Calculated properties

AgCuAl2Te4 (I-42m) was studied in HSE06 hybrid DFT, where its volume equals 29 Å³ per atom. tetragonal indium aluminum phosphide (In2Al3P5) (#119) was studied in HSE06 hybrid DFT, where its volume equals 22 Å³ per atom. Within rVV10, monoclinic Ta4Se3S5 (#8) is found to have a density of states within about 0.4 eV of the Fermi level of 0.489 states/eV per atom, a shear modulus (Hill average) of 29.15 GPa, a Young's modulus (Hill average) of 71.97 GPa and a Poisson's ratio (Hill average) of 0.234. Within GFN1-xTB (tight binding), tetragonal platinum monosulfide (-2.4% biaxial strain in the (110) plane, other dimensions held) (remark: doubtful: it relaxed to a cell whose proportions differ from the given one's by over 8%; without LO-TO splitting) is found to have a top optical phonon of 419 cm⁻¹. Within HSE06 hybrid DFT, GeSiO4 (P2221) is found to have an energy of formation of -2.3 eV per atom. Within r2SCAN meta-GGA, tetragonal TiPd2Cu intermetallic (#139) (remark: doubtful) is found to have a Drude plasma energy (along c) of 5.079 eV. Sc2Au3Ag (P4mm) was studied in GGA-PBEsol, where its lattice constant a equals 3.509 Å, its lattice constant c equals 8.707 Å, its density equals 12.21 g/cm³ and its mean distance to the nearest neighbour equals 2.841 Å. trigonal tribarium diantimonide (#164) was studied in rev-vdW-DF2 (remark: doubtful: the gap is so narrow that the bands may be inverted), where its hole mass (harmonic mean over directions) equals 0.203 m_e.